DFT results

amorphous In-Zn-O with In:Zn = 1:1, Zn atom (bonded to 4 O; 3.99 Å from the defect) at an O vacancy (charge +2; the missing O was bonded to 2 In and 2 Zn; nearest metals In at 2.2 Å, Zn at 2.3 Å, Zn at 2.5 Å, In at 2.7 Å and Zn at 2.9 Å) / LAK on r²SCAN geometries (remark: such values missed their lab check; a learned potential made the glass; includes a lasting rearrangement of the glass) / nuclear quadrupole coupling constant C_Q of ⁶⁷Zn: 17.1 MHz
amorphous indium gallium zinc oxide with an atomic ratio of In:Ga:Zn = 2:1:3, Zn atom (bonded to 4 O; 2.49 Å from the defect) at interstitial H (charge -1; as a hydroxyl; nearest metals Zn at 2.5 Å, Zn at 2.6 Å, Zn at 2.6 Å, Ga at 2.7 Å and In at 2.7 Å) / HSE06 on r²SCAN geometries (remark: such values missed their lab check; a learned potential made the glass; it may ionize in a larger cell; metals trap two of the electrons, and in HSE06 such forms are almost never as stable as charge +1; the sign means little, as η is near 1) / nuclear quadrupole coupling constant C_Q of ⁶⁷Zn: -16.2 MHz
amorphous Ga-Zn-O with Ga:Zn = 1:2, Zn atom (bonded to 4 O; 3.87 Å from the defect) at an O vacancy holding two H (charge 0; as two H on metals; the missing O was bonded to 4 Zn; nearest metals Zn at 1.6 Å, Zn at 1.8 Å, Zn at 2.3 Å, Zn at 2.6 Å and Zn at 3.4 Å) / LAK on r²SCAN geometries (remark: such values missed their lab check; a learned potential made the glass) / nuclear quadrupole coupling constant C_Q of ⁶⁷Zn: 27.5 MHz
amorphous Ga-Zn-O with Ga:Zn = 1:5, Zn atom (bonded to 4 O; 2.77 Å from the defect) at interstitial H (charge -1; as H on metal; nearest metals Zn at 1.7 Å, Zn at 1.7 Å, Zn at 2.2 Å, Zn at 2.8 Å and Zn at 3.4 Å) / r2SCAN (remark: such values missed their lab check; a learned potential made the glass; usually not the lowest form at this charge) / nuclear quadrupole coupling constant C_Q of ⁶⁷Zn: 13.8 MHz / asymmetry ηQ of the quadrupole coupling tensor: 0.39
melt-quenched amorphous InGaZnO4 (quench rate 3 K/ps), Zn atom (bonded to 4 O; 3.96 Å from the defect) at an O vacancy with one H 2.9 Å away (charge -1; as H on metal; the missing O was bonded to 3 In; the metals nearest to the vacant site are In at 1.9 Å, In at 1.9 Å, In at 2.0 Å, Zn at 2.9 Å and Ga at 3.5 Å) / LAK on r²SCAN geometries (remark: such values missed their lab check; a learned potential made the glass; metals trap two of the electrons, and in HSE06 such forms are almost never as stable as charge +1; includes a lasting rearrangement of the glass) / nuclear quadrupole coupling constant C_Q of ⁶⁷Zn: 20.3 MHz
amorphous In-Ga-Zn oxide (In:Ga:Zn = 5:1:6), Zn atom (bonded to 4 O; 2.83 Å from the defect) at an O vacancy holding two H (charge 0; as one H on metal and a hydroxyl; the missing O was bonded to 2 In and 1 Ga; nearest metals Ga at 1.9 Å, In at 2.3 Å, In at 2.5 Å, Zn at 3.2 Å and Zn at 3.8 Å) / r2SCAN (remark: such values missed their lab check; a learned potential made the glass; it may ionize in a larger cell) / nuclear quadrupole coupling constant C_Q of ⁶⁷Zn: 26.8 MHz / asymmetry ηQ of the quadrupole coupling tensor: 0.06
amorphous In-Zn-O with In:Zn = 2:1, Zn atom (bonded to 4 O; 3.89 Å from the defect) at an O vacancy (charge +2; the missing O was bonded to 3 In and 1 Zn; nearest metals In at 2.3 Å, In at 2.5 Å, In at 2.6 Å, In at 2.8 Å and Zn at 2.9 Å) / r2SCAN (remark: such values missed their lab check; a learned potential made the glass; includes a lasting rearrangement of the glass) / nuclear quadrupole coupling constant C_Q of ⁶⁷Zn: 46.4 MHz / asymmetry ηQ of the quadrupole coupling tensor: 0.20
amorphous indium gallium zinc oxide with an atomic ratio of In:Ga:Zn = 3:2:1, Zn atom (bonded to 4 O; 3.80 Å from the defect) at an O vacancy holding one H (charge -1; as H on metal; the missing O was bonded to 2 In, 1 Ga and 1 Zn; nearest metals Ga at 2.1 Å, In at 2.1 Å, Zn at 2.5 Å, In at 2.5 Å and In at 3.6 Å) / HSE06 on r²SCAN geometries (remark: such values missed their lab check; a learned potential made the glass; metals trap two of the electrons, and in HSE06 such forms are almost never as stable as charge +1; includes a lasting rearrangement of the glass) / nuclear quadrupole coupling constant C_Q of ⁶⁷Zn: 36.1 MHz
amorphous Ga-Zn oxide (Ga:Zn = 1:1), Zn atom (bonded to 4 O; 2.38 Å from the defect) at an O vacancy holding two H (charge +2; as one H on metal and a hydroxyl; the missing O was bonded to 2 Ga and 1 Zn; nearest metals Ga at 1.8 Å, Zn at 2.2 Å, Ga at 2.9 Å, Zn at 3.1 Å and Ga at 3.2 Å) / r2SCAN (remark: such values missed their lab check; a learned potential made the glass) / nuclear quadrupole coupling constant C_Q of ⁶⁷Zn: 17.4 MHz / asymmetry ηQ of the quadrupole coupling tensor: 0.76
amorphous In-Zn-O with In:Zn = 1:3, Zn atom (with a share of the trapped electrons; neighbours O at 2.03 and 2.10 Å; H at 1.58 Å; nearest metal Zn at 2.66 Å; 1.28 Å from the defect) at an O vacancy holding one H (charge -1; as H on metal; the missing O was bonded to 1 In and 3 Zn; nearest metals Zn at 1.3 Å, In at 2.0 Å, Zn at 2.1 Å, Zn at 2.3 Å and Zn at 3.1 Å) / LAK on r²SCAN geometries (remark: such values missed their lab check; a learned potential made the glass; it may ionize in a larger cell; metals trap two of the electrons, and in HSE06 such forms are almost never as stable as charge +1) / nuclear quadrupole coupling constant C_Q of ⁶⁷Zn: -26.3 MHz / asymmetry ηQ of the quadrupole coupling tensor: 0.83
amorphous In-Zn-O with In:Zn = 1:2, Zn atom (bonded to 5 O at 1.97 to 2.35 Å), defect-free, melt-quenched sample 3 / HSE06 on r²SCAN geometries (remark: such values missed their lab check; a learned potential made the glass) / nuclear quadrupole coupling constant C_Q of ⁶⁷Zn: 25.2 MHz
amorphous In-Zn-O with In:Zn = 1:5, Zn atom (bonded to 4 O at 1.90 to 2.12 Å), defect-free, melt-quenched sample 6 / HSE06 on r²SCAN geometries (remark: such values missed their lab check; a learned potential made the glass) / nuclear quadrupole coupling constant C_Q of ⁶⁷Zn: -26.2 MHz
amorphous indium gallium zinc oxide with an atomic ratio of In:Ga:Zn = 1:1:4, Zn atom (bonded to 4 O; 2.90 Å from the defect) at an O vacancy with one H 2.9 Å away (charge -1; as H on metal; the missing O was bonded to 4 Zn; the metals nearest to the vacant site are Zn at 1.1 Å, Zn at 1.6 Å, Zn at 2.2 Å, Zn at 3.2 Å and Zn at 3.3 Å) / HSE06 on r²SCAN geometries (remark: such values missed their lab check; a learned potential made the glass; metals trap two of the electrons, and in HSE06 such forms are almost never as stable as charge +1; includes a lasting rearrangement of the glass) / nuclear quadrupole coupling constant C_Q of ⁶⁷Zn: 20.2 MHz